Computed values

* PtCo2Ti (space group P4/mmm, No. 123), -2.25% biaxial strain in the (001) plane, other dimensions held: EAM (force field) (remark: doubtful: it relaxed to a cell whose proportions differ from the given one's by over 8%; without LO-TO splitting) highest optical phonon frequency at Γ 330 cm⁻¹
* MnLaAsO6 (space group P312, No. 149): PET-OMat-S (machine-learned potential) shear modulus (VRH average) 55.05 GPa, isotropic Young's modulus in the Voigt–Reuss–Hill (VRH) scheme 146.6 GPa, elastic stiffness c11 259.6 GPa, elastic stiffness c12 118.7 GPa, elastic stiffness c13 90.80 GPa, elastic stiffness c33 200.5 GPa
* Ag2SrBaGe6 (space group Amm2, No. 38): DFT (PBEsol) V/N 21.8 Å3/atom
* ordered Cd0.5Hg0.5S (space group I-42d, No. 122), +1% biaxial strain in the (100) plane: Stillinger-Weber (force field) (remark: without LO-TO splitting) highest optical phonon frequency at Γ 365 cm⁻¹
* Ag2LuLiP2 (space group P-3m1, No. 164): MACE-MPA-0 (machine-learned potential) elastic stiffness c44 37.39 GPa, Voigt-Reuss-Hill Poisson ratio ν_VRH 0.320, aggregate compressional wave velocity VP 4.408 km/s, polycrystalline transverse sound velocity 2.269 km/s, θD from the mean sound velocity 292.6 K
* cinnabar (mercury sulfide) (space group P3221, No. 154), -1.6% biaxial strain in the (11-20) plane: SCAN0 calculated direct gap Eg,dir 3.100 eV [experimental value: unstrained HgS (P3121): band gap 2.0 eV (red form)]
* W5MoNb4Ta2 (space group Cm, No. 8): HSE06 hybrid DFT mean density of states in a window of roughly ±0.4 eV centred on EF 0.639 states/eV per atom, mixing energy relative to TaNb2Mo3 and TaNb2W3 in the P2/m structure -0.483 meV atom⁻¹
* Co3AlGe2 (space group P6/mmm, No. 191): DFT (PBEsol) B0 174 GPa
* AlCuBa2 (space group R3m, No. 160): PET-OMat-S (machine-learned potential) V/N 40.5 Å3/atom
* Ga4NAs2Sb (space group I-42m, No. 121): DFT (PBEsol) B0 81 GPa
* Cu2RhW (space group P4/mmm, No. 123): DFT (PBEsol) formation energy per atom 0.31 eV/atom
* ZnAgPdCa (space group R3m, No. 160): r2SCAN meta-GGA V/N 20.7 Å3/atom